LiTiBO$_4$ in I$\bar{4}$ | DFT (r2SCAN) | magnetic moment 0.00 μB per atom
AgVO$_3$ in Pnma | r2SCAN+U | density 4.75 g/cm³ | energy above competing phases 9 meV/atom; vs expt.: AgVO3 (orthorhombic): density 5200 kg/m³, or 5.2 g/cm³
Ba$_5$Ga$_4$Se$_{10}$ in Fmm2 | r2SCAN+rVV10 | density 5.42 g/cm³ | energy above competing phases 2 meV/atom | cohesive energy 4.28 eV/atom
KSe in P$\bar{6}$2m | DFT (r2SCAN) | formation energy -1.12 eV per atom
MgTiMo2O6 in Imm2 | DFT (r2SCAN) | formation energy -2.29 eV per atom
AgNi$_2$Cl$_6$ in C2/m | DFT (r2SCAN) | density 3.64 g/cm³ | energy above competing phases 26 meV/atom | cohesive energy 3.08 eV/atom | states at Fermi level 0.24 per eV per atom
Ba3PtI4 in P63/m | r2SCAN+rVV10 | mass that the first step gives off as I 11.4 %
NbSe$_2$Cl$_2$ in C2/m, gap: HSE06, wavelength: 589, thickness: 500 | r2SCAN+rVV10 with independent particles and HSE06's gap, at long wavelengths | long-wave refractive index by independent particles 2.60 | long-wave birefringence by independent particles 0.227